According to MGGAC, a neutral vacant Al site (site 2 of 2) in montebrasite (LiHAlPO5) (36-atom simulation cell) (remark: doubtful: differences from other cells or methods may come from unequal k-meshes, smearings or other settings) has a largest atomic spin magnetic moment of 0.711 μ_B.
At the PBEsol level, the Ca2Pd6Sb3 (10-10) surface [P-62m, no. 189] (slab thickness = 19.7 Å) (remark: doubtful) shows a N(E) within ~0.2 eV of E_F of 0.388 states/eV per atom.
At the r2SCAN level, a neutral vacant Ga site in YGaAl2 [P4/mmm, no. 123] (32 atoms per supercell, pure elements as reference) shows a defect formation enthalpy ΔH_f of 1.56 eV.
At the PBEsol+D3(BJ) level, a neutral Sb vacancy (site 4 of 6) in InAl5Sb6 [Pm] (24-atom cell) shows a calculated ε(lowest unoccupied) − ε(highest occupied) of 0.000 eV.
According to r2SCAN+rVV10, Ta2Ru3Si2 [R3m, no. 160] has a calculated largest energy gap near the Fermi level of 0.441 eV and a calculated ε(lowest unoccupied) − ε(highest occupied) of 0.441 eV.
At the ωB97X level, a neutral Se-on-B antisite defect in K2B2Se7 [P-1, no. 2] (44-atom simulation cell) shows a calculated ε(lowest unoccupied) − ε(highest occupied) of 5.077 eV, a M_tot per cell of 1 μ_B and a largest atomic spin magnetic moment of 0.425 μ_B.
According to MS-PBEl, TaVMn2Ir2Al2 [P-4m2] has a N(E) within ~0.4 eV of E_F of 0.142 states/eV per atom.
According to PBEsol, a neutral Mg-on-Ta antisite defect in MgTaRu2 [Fm-3m, no. 225] (32-atom simulation cell) has a N(E) within ~0.4 eV of E_F of 0.767 states/eV per atom.
At the r2SCAN+rVV10 level, a substitutional Mn impurity at the Ti site (site 5 of 5) in ordered Hf0.5Ti2.5CN2 [Pmm2, no. 25] (substituted fraction x = 1/20) shows a N(E) within ~0.4 eV of E_F of 0.324 states/eV per atom, a near-E_F spin polarization of -1.46 %, a M_tot per cell of 4.351 μ_B and a largest atomic spin magnetic moment of 3.999 μ_B.
At the HSE06 level, GaAl2AsSb2 [I-4m2, no. 119] shows a calculated minimum vertical band gap of 1.079 eV.
At the PET-MAD-S 1.6 (machine-learned potential) level, a substitutional La impurity at the Sr site in SrCuBi [P4/nmm, no. 129] (substituted fraction x = 1/8) shows an energy of substitution of -0.36 eV.
According to SOGGA, Ca2CuNiSi4 [Imm2, no. 44] (remark: doubtful: it includes the strain energy of another functional's geometry) has an E_form of -0.50 eV per atom.
At the SevenNet-l3i5 (machine-learned potential) level, CuBSe2 [Pna21, no. 33] shows a volume per atom of 17.4 A^3/atom.
According to LDA, the (010) surface of Rb2CaZn2Se4 [C2/m] (4.1 Å film) has a calculated minimum vertical band gap of 2.057 eV.
According to HSE06, a substitutional Sb impurity at the As site in In3AsSSe2 [Pmn21, no. 31] (substituted fraction x = 1/4) has an energy of substitution of 0.53 eV.
According to r2SCAN+rVV10, CuFe4NiO8 [C2/m, no. 12] (remark: doubtful) has a largest atomic spin magnetic moment of 4.092 μ_B.
According to HISS+SOC, the Cs2SnHg2Te4 (100) surface [C2/m, no. 12] (slab thickness = 8.1 Å) has an ionisation energy of 4.94 eV.
According to HSE12s, the TaNi4Al5 (110) surface [P4/mmm, no. 123] (slab thickness = 4.0 Å) (remark: doubtful) has a N(E) within ~0.2 eV of E_F of 0.416 states/eV per atom.
According to LDA, a film with its surfaces parallel to the (001) planes of Pd4Ni (around 9 Å thick, {100} surface in the parent cubic setting, substitutional Pt on the outermost Pd sites) has a WF of 6.08 eV.
According to HSE06, the Ir4Rh5Ni (110) surface [P4/mmm, no. 123] (slab thickness = 7.6 Å) has a net spin moment of 0.68 Bohr magnetons per atom.
At the HSE06 level, β-LiSn [I41/amd, no. 141] shows a calculated bandgap of 0.00 eV. Experiment gives LiSn (P2/m) a band gap of 0 eV (metallic, no gap).
According to EV93, a substitutional Mn impurity at the Ti site (site 4 of 5) in Ti5GeSi2 [Ama2, no. 40] (substituted fraction x = 1/20) has a N(E) within ~0.4 eV of E_F of 0.689 states/eV per atom, a near-E_F spin polarization of 3.20 %, a M_tot per cell of 3.396 μ_B and a largest atomic spin magnetic moment of 3.013 μ_B.
At the r2SCAN level, a neutral Hf-on-Ir antisite defect (12-fold site) in HfIr6Si4 [P-6m2, no. 187] (33 atoms per supercell, pure elements as reference) shows a defect formation enthalpy ΔH_f of 1.80 eV.
At the optB88-vdW level, a 2D sheet of ordered BiSbS1.5Te1.5 shows an electron affinity of 4.73 eV.